## Ca3Zr2TiO9 [P3c1, #158]
r²SCAN results
total magnetic moment per atom: 0.00 μB per atom

## Ac2Al2I [P63/mmc, #194]
PBEsol results
electrical resistivity of a square nanowire 8 nm wide at 300 K: 41.0 μΩ·cm

## SrAg2GeSe4 [I222, #23]
r²SCAN results
volumetric mass density: 5.57 g/cm³
formation energy ΔE_cp relative to the most competing phases: -8 meV atom⁻¹
cohesive energy (E_coh): 3.49 eV atom⁻¹

## LaBeN2 [Immm, #71]
r²SCAN results
ω_max(Γ) without LO-TO splitting: 1220 cm⁻¹
lowest optic-mode frequency ω_opt,min: -153 cm⁻¹

## LiBrO3·H2O [P1]
vdW-DF3-opt2 results
volumetric mass density: 2.83 g/cm³

## RbBaBeF5 [P3m1]
r²SCAN results
total magnetic moment per atom: 0.00 μB per atom

## K2Hg2SnSb [P-6m2, #187]
r²SCAN results
atomic volume: 34.9 A^3/atom

## TaIr [Pmma, #51]
r²SCAN results
atomic volume: 15.9 A^3/atom

## CaN2 [I4/mmm, #139]
r2SCAN+rVV10 results
largest plasma energy ħω_p along any direction: 1.82 eV
ħω_p,max − ħω_p,min: 0.93 eV

## CuHg2 [P4/mmm, #123]
r2SCAN+rVV10 results
atomic volume: 20.0 A^3/atom

## CuIn2 [Fm-3m, #225]
r2SCAN with the coupling to phonons results
electronic heat capacity coefficient γ_el (r2SCAN functional): 2.98 mJ/(mol K²)

## CaGaCH [P4/nmm, #129]
r²SCAN results
formation energy: -0.03 eV atom⁻¹

## Na2GeSe3 [P21/c, #14]
r2SCAN+rVV10 results
atomic volume: 25.9 A^3/atom

## WI5Br [C2/m, #12]
rev-vdW-DF2 results
formation energy: -0.13 eV atom⁻¹

## CaSiP2 [P212121]
r²SCAN results
mean linear thermal expansion coefficient at 300 K within the full quasi-harmonic approximation (r2SCAN): 8.5 ×10⁻⁶ K⁻¹
proportion of the positive part of the thermal expansion coefficient α at 300 K cancelled by phonons with Grüneisen parameter γ < 0, from the r2SCAN functional: 4 %
minimum axial CTE at 300 K (r2SCAN): 7.6 ×10⁻⁶ K⁻¹

## Cs6PtO2 [P-31m, #162]
r2SCAN+rVV10 results
calculated bandgap: 1.33 eV

## CsZnCl3 [R3m, #160]
HSE06 results
calculated bandgap: 4.89 eV

## CaBeSi [P-6m2, #187]
isotropic Eliashberg theory in r2SCAN results
isotropic Eliashberg T_c (r2SCAN): 0.5 K

## BaCd [Pm-3m, #221]
PBEsol results
ω_log: 6.7 meV
λ_L (clean limit): 50 nm
clean-limit coherence length: 3126 nm
λ × mean-squared phonon energy: 26 meV²
clean-limit depairing current density: 1 MA/cm²

## MoH2 [Fm-3m, #225]
r2SCAN with the coupling to phonons results
electronic heat capacity coefficient γ_el (r2SCAN functional): 5.36 mJ/(mol K²)

## Tl2Bi2MgTe5 [P3m1, #156], gap: own, wavelength: 589, thickness: 500
r2SCAN with independent particles and r2SCAN's gap, at 589 nm results
n(589 nm): 6.09
birefringence (λ = 589 nm): 0.307

## SbS2 [P-3m1, #164]
PBEsol results
atomic volume: 23.1 A^3/atom

## HfSe3 [P21/m, #11]
r2SCAN+rVV10 results
volumetric mass density: 7.30 g/cm³
formation energy ΔE_cp relative to the most competing phases: -14 meV atom⁻¹
cohesive energy (E_coh): 4.87 eV atom⁻¹

## Pd3Bi2S2 [C2/m, #12]
r2SCAN+rVV10 results
atomic volume: 20.8 A^3/atom